Y$_2$Rh$_5$InB$_2$ (space group P4/mbm, No. 127) / r2SCAN / electrons per atom (filled shells, Y 4d): 2.0 / band centre from the Fermi level (filled shells, Y 4d): -3.10 eV / electrons per atom (filled shells, Rh 4d): 8.3 / band centre from the Fermi level (filled shells, Rh 4d): -2.87 eV / electrons per atom (filled shells, In 5s): 1.0 / band centre from the Fermi level (filled shells, In 5s): -6.50 eV
Fr$_2$NaSb (space group P6$_3$/mmc, No. 194) / r2SCAN+rVV10 / electrons per atom (filled shells, Sb 5s): 1.8 / band centre from the valence band top (filled shells, Sb 5s): -7.17 eV / electrons per atom (filled shells, Sb 5p): 4.7 / band centre from the valence band top (filled shells, Sb 5p): -0.39 eV
Bi$_6$IrO$_{12}$ (space group R$\bar{3}$, No. 148) / r2SCAN / electrons per atom (filled shells, Bi 6s): 1.7 / band centre from the valence band top (filled shells, Bi 6s): -8.56 eV / electrons per atom (filled shells, Bi 6p): 1.3 / band centre from the valence band top (filled shells, Bi 6p): -4.02 eV / electrons per atom (filled shells, Ir 5d): 6.1 / band centre from the valence band top (filled shells, Ir 5d): -4.71 eV
KUSi2O7 (space group P4/mbm) / r2SCAN+U / electrons per atom (filled shells, Si 3p): 0.9 / band centre from the valence band top (filled shells, Si 3p): -5.30 eV / electrons per atom (filled shells, O 2p): 5.0 / band centre from the valence band top (filled shells, O 2p): -3.36 eV
CsSnSbI6 (space group P312) / r2SCAN+rVV10 / electrons per atom (filled shells, Cs 5p): 6.0 / band centre from the valence band top (filled shells, Cs 5p): -7.84 eV / electrons per atom (filled shells, Sn 5s): 2.0 / band centre from the valence band top (filled shells, Sn 5s): -5.05 eV / electrons per atom (filled shells, Sn 5p): 1.7 / electrons per atom (filled shells, Sb 5s): 2.0
RbCr$_4$TiSe$_8$ (space group C2/m, No. 12) / r2SCAN / electrons per atom (filled shells, Se 4p): 4.7 / band centre from the Fermi level (filled shells, Se 4p): -3.58 eV
Ni$_3$Sb$_2$Se$_2$ (space group C2/m, No. 12) / r2SCAN / electrons per atom (filled shells, Se 4p): 4.5 / band centre from the Fermi level (filled shells, Se 4p): -4.19 eV
Y$_6$PtAs$_2$Te$_3$ (space group C2/m, No. 12) / r2SCAN+rVV10 / electrons per atom (filled shells, Y 4d): 2.0 / electrons per atom (filled shells, Pt 5d): 9.0 / band centre from the Fermi level (filled shells, Pt 5d): -3.70 eV / electrons per atom (filled shells, As 4s): 1.5 / band centre from the Fermi level (filled shells, As 4s): -11.22 eV / electrons per atom (filled shells, As 4p): 4.0